Within HSE, the (001) surface of SrCu2(BO3)2 (I-42m) (ending in half a plane of Sr over CuO, from the bulk band edges) is found to have an EA of 0.5 eV. A (110)-oriented surface of cubic Zn₄TeSe₃ (P4̄3m) (terminated by Zn₂TeSe over Zn₂Se₂, from the bulk band edges) was studied in HSE, where its EA equals 4.0 eV. Within r²SCAN, a (001)-oriented surface of monoclinic BaN₃Cl (P2₁/m) (terminated by N over 2 N, from the bulk band edges) is found to have an EA of 1.8 eV. The (001) surface of Mg7NiO8 (P4/mmm) (ending in Mg2O2 over Mg2O2 and MgNiO2, from the bulk band edges) was studied in HSE, where its EA equals 0.3 eV. Within r²SCAN+rVV10, a (100)-oriented surface of orthorhombic InYBa₂Te₅ (Cmc2₁) (terminated by InYBa2Te5 over InYBa2Te5, from the bulk band edges) is found to have an EA of 3.8 eV. A (110)-oriented surface of orthorhombic CuBa₂F₆ (Cmce) (terminated by F over Ba, from the bulk band edges) was studied in r²SCAN, where its EA equals 3.8 eV. A (100)-oriented surface of orthorhombic Al₂InN₃ (Cmc2₁) (terminated by InN over Al, from the bulk band edges) was studied in HSE, where its EA equals 2.6 eV. Within r²SCAN, a (100)-oriented surface of orthorhombic BaNH₁₁B₂ (Pnma) (terminated by 2 H (out of H₂B) over B (out of H₂B) and H, from the bulk band edges) is found to have an EA of 1.4 eV. A (010)-oriented surface of orthorhombic SrB₂O₄ (Pbcn) (terminated by 2 O over 2 B, from the bulk band edges) was studied in r²SCAN, where its EA equals 1.2 eV. A (001)-oriented surface of orthorhombic Cd₃MgTe₄ (Amm2) (terminated by half a layer of MgCd over 2 Te, from the bulk band edges) was studied in HSE, where its EA equals 4.2 eV. A (101)-oriented surface of chalcopyrite AlGaN₂ (terminated by half a layer of N over Ga, from the bulk band edges) was studied in r²SCAN, where its EA equals 3.5 eV. Within r²SCAN, the (110) surface of ZnAl2Se4 (I-4) (ending in half a plane of AlSe2 over ZnAlSe2, from the bulk band edges) is found to have an EA of 4.0 eV.